the reaction CO* → C* + O* on Ni/Si-terminated NiSi(010) (axes b < a < c) by harmonic transition-state theory on RPBE//rev-vdW-DF2 → log10 k_fwd (s⁻¹) at 200 °C -3.1, log10 k_fwd (s⁻¹) at 300 °C -0.5, log10 k_fwd (s⁻¹) at 400 °C 1.3, base-10 logarithm of the per-site reverse rate constant in s⁻¹ at 300 °C and unit coverages -4.8, log10 of the reaction probability per incident gas molecule at 300 °C -9.0
aqueous equilibrium [Au(SO3)(H2O)]⁻ + SO3²⁻ ⇌ [Au(SO3)2]³⁻ + H2O, ligand, in any protonation state: sulfite by ωB97M-V/C-PCM//B3LYP-D4 with no outer waters (remark: the same calculation in ωB97M-V/SMD missed its lab check) → log₁₀ K_bind (25 °C) 17.4
gaseous TeO2F2, name: difluorodioxotellurium by ωB97M-V//ωB97X-D3(BJ) (remark: not checked against measurements) → vertical IE 12.73 eV, adiabatic IE 12.11 eV, vertical EA 2.08 eV, anion VDE 5.10 eV
lone Al ad-atom on Ta(110) by transition-state theory on RPBE with r2SCAN+rVV10's prefactor (remark: the same calculation in r2SCAN+rVV10 missed its lab check on barriers) → hop frequency per pathway in the easiest direction at 25 °C 2.5e+06 s⁻¹, hop frequency per pathway in the easiest direction at 100 °C 4.6e+07 s⁻¹, hop frequency per pathway in the easiest direction at 250 °C 1.3e+09 s⁻¹, hop frequency per pathway in the easiest direction at 400 °C 8.2e+09 s⁻¹
wurtzite Al0.67Sc0.33N with 4.17% Mg and 4.17% Si on the cation sublattice, unstressed single-domain crystal, disorder represented by a single Al28Sc16Si2Mg2N48 quasirandom cell by DFT-r2SCAN (remark: the same calculation in r2SCAN+rVV10 missed its lab check) → piezoelectric charge constant d33 20.5 pm/V, piezoelectric charge constant d31 -7.5 pm/V, piezoelectric charge constant d15 -2.5 pm/V, clamped-film piezoelectric coefficient d33,f along c 11.28 pm/V
Ag adatom on free-standing 1H-phase MoS2 monolayer with three missing S columns about a single ring by rev-vdW-DF2 on r2SCAN+rVV10 geometries (remark: not checked against measurements; assumes that the spin changes freely) → ΔE‡ for passage through the sheet, relative to the landing site 2.45 eV
a shorted capacitor of tetragonal (P4mm) BaTiO3 (001) between TiN(001) electrodes, 17 cation planes thick, ending in BaO, rock-salt TiN strained to fit the film, abrupt single-domain model, at the interface that the polarization points away from by r2SCAN+rVV10 (remark: not checked against measurements; the electrode is strained by up to 6.1%) → vertical distance between the outermost film cations and the electrode's surface plane 2.91 Å, first-layer buckling of the electrode 0.85 Å, net Bader charge on the half of the electrode adjacent to the interface 2.24 e/nm², ⟨q_Bader⟩ of the film's outermost O atoms -1.29 e, height of the film's outermost O atom relative to its last cation plane 0.61 Å
otherwise clean Si(001)-(2×1) with one subsurface C atom directly below the reaction site, reaction SiH3* → SiH2* + H* (decomposition of an adsorbed fragment; the group's H moves to a surface Si atom that is three or more bonds from its site, and its Si atom bonds to a surface Si atom that is two bonds from its site) at the two atoms of one dimer (Si-SiH3 and Si-H), 2.36 nm² slab cell by HSE06-D3(BJ)//r2SCAN+rVV10 (remark: not checked against measurements) → ΔEr to the product at the lowest-energy site found -1.45 eV